DFT results

## Cs2TaSI5 in I4mm
r²SCAN+rVV10 results
hole eff. mass (ab plane): 1.8 m_e
hole effective mass along c: 0.72 m_e

## LiEuIrH6 in F-43m
r²SCAN results
hydrostatic pressure coefficient of the energy gap: -11.8 meV/GPa
calculated bandgap volume deformation potential α_V: 0.53 eV
calculated derivative of the smallest direct gap with respect to ln V: 0.53 eV
logarithmic volume derivative of the magnetic moment: 0.01
bulk modulus of elasticity: 45.3 GPa

## AgGaP2S6 in C2
r²SCAN+rVV10 results
elastic constant C11: 115 GPa
elastic constant C12: 43.9 GPa
elastic constant C13: 5.7 GPa
elastic constant C22: 117 GPa
elastic constant C23: 6.6 GPa
elastic constant C33: 35.9 GPa

## Sc5Pd2Pt in I4/mcm
r²SCAN results
resistivity–mean free path product along the worst axis: 32.1 ×10⁻¹⁶ Ω m²
current spin polarisation P: 5 %

## Tl3OsF8 in P63mc, 189Os Mössbauer spectrum
r²SCAN results
isomer shift δ at the Os site referred to the iridium-189 source: 0.29 mm/s

## La2YS3 in P-3m1
r²SCAN results
calculated band-gap energy: 0.0 eV

## LaCuSe2 in P2/m
r²SCAN+rVV10 results
La 5d orbital occupancy per atom: 1.9
La 4f orbital occupancy per atom: 0.2
La 4f-band center vs. VBM (occupied states): -1.42 eV
Cu 3d orbital occupancy per atom: 9.7
Cu 3d-band center vs. VBM (occupied states): -1.81 eV
Se 4p orbital occupancy per atom: 4.7

## Ba2Pd3AuIn4 in P-4m2
r²SCAN results
ω_p: 3.95 eV
root-mean-square Fermi velocity: 5.31 ×10⁵ m/s
ρ_0 × λ: 18.1 ×10⁻¹⁶ Ω m²
lowest plasma frequency ω_p: 3.30 eV
maximum Drude plasma frequency: 4.24 eV
resistivity × MFP along the best axis: 15.2 ×10⁻¹⁶ Ω m²

## C22H28I2N4O2PtS2 in P-1
r²SCAN+rVV10 results
average Bader charge of N: -1.31 e
average Bader charge of H: 0.11 e
average Bader charge of Pt: 0.08 e
average Bader charge of C: 0.23 e
average Bader charge of O: -1.21 e
average Bader charge of S: 0.12 e

## Y2Pt9Sn in P4/mmm
r²SCAN results
DOS at the Fermi level (SOC included): 0.59 per eV per atom

## Co(O2)F4 in P-1
r²SCAN+U+rVV10 results
principal EFG component V_zz at the Co site: 14.0 ×10²¹ V/m²
asymmetry parameter of the electric field gradient at Co: 0.18
absolute value of the nuclear quadrupole coupling constant of cobalt: 142 MHz
Co NQR frequency ν_NQR (highest line): 30.4 MHz
principal EFG component V_zz at the O site: -12.5 ×10²¹ V/m²
asymmetry parameter of the electric field gradient at O: 0.42

## Hf2ON2 in P2/c
r²SCAN results
E_coh with spin-orbit coupling: 7.26 eV atom⁻¹

## C14H12Cl6Si2 in P-1
r²SCAN+rVV10 results
shear modulus of elasticity: 4.7 GPa
elastic modulus: 12.2 GPa
Poisson ratio: 0.30
density: 1.69 g/cm3
bulk modulus of elasticity: 10.0 GPa
universal elastic anisotropy index: 3.1

## Rb4N2Br3 in C2/c
r²SCAN+rVV10 results
magnetic moment on the nitrogen atom: 0.15 Bohr magnetons

## CsEu(CO3)2 in C2/c
r²SCAN results
principal EFG component V_zz at the Cs site: -3.10 ×10²¹ V/m²
asymmetry parameter of the electric field gradient at Cs: 0.51
absolute value of the nuclear quadrupole coupling constant of cesium: 0.257 MHz
Cs NQR frequency ν_NQR (highest line): 0.054 MHz
principal EFG component V_zz at the C site: 2.85 ×10²¹ V/m²
asymmetry parameter of the electric field gradient at C: 0.12

## NbVSe4 in P-6m2
r²SCAN+rVV10 results
absorption cross section per unit volume of a small sphere in water from 400 to 700 nm: 7.7 μm²/μm³
absorption cross section per unit volume of a small sphere in water from 700 to 1350 nm: 2.7 μm²/μm³